First-principles data

wurtzite GaSb (P63mc), Pm on Ga's site, in the growth that favours it most | r²SCAN+rVV10 with HSE06 band edges | formation energy with Fermi level at valence band top (charge 0) 2.21 eV | formation energy with Fermi level at valence band top (charge -1) 3.44 eV